First-principles data

| Crystal | Space group | expt. | Functional | Static dielectric constant |
|---|---|---|---|---|
| scheelite-type CaMoO4 | I41/a | static permittivity = 10.79 | PBE+D3 | 12 |